Ti₄Ni₇MgO₁₆ (R-3m, No. 166) | HSE06 (remark: the magnetic order is undecided) | site magnetic moment (max.) 1.71 μB | magnetization 0.56 T
La2CuAlO6 (P21/c) | r²SCAN | site magnetic moment (max.) 0.81 μB | magnetization 0.00 T | energy of the lowest non-ferromagnetic order relative to the ferromagnetic state -165 meV per magnetic atom
niobium diboride (NbB₂) (P-3m1, No. 164) | r²SCAN | magnetization M 0.00 μ_B/atom
CsRbSc2O4 (P-6m2), (0001) surface, another cut | r2SCAN+rVV10 (remark: may be polar) | surface energy per unit area 2.34 J/m2
molybdenum monocarbide (MoC) (I4₁md, No. 109), (103) surface plane | r²SCAN | surface energy per unit area 3.48 J/m2
Bi3CuW3TeO16 (P1) | HSE06 | theoretical min. direct gap 1.31 eV
CoMnTi₂ (Fm-3m, No. 225) | r²SCAN | shear modulus of elasticity 98 GPa | Young modulus 249 GPa
Ta₂Hf₂Sr₃N₈ (C2/m, No. 12) | r²SCAN | crystal density 8.46 g/cm^3 | decomposition energy ΔEd (compound minus competing phases) 71 meV/atom | energy of cohesion 6.27 eV per atom